adsorbed Si2H6 on an unsupported MoS2 monolayer, non-dissociative adsorption, θ = 0.72 nm⁻² | HSE06-D3//r2SCAN+rVV10 (remark: not checked against measurements) | adsorption energy (negative if bound) -0.51 eV
NH3 adsorbed on bare GaAs(110), coverage 0.74 per nm², intact | r2SCAN+rVV10 (remark: this method missed its lab check) | adsorption energy (negative if bound) -1.35 eV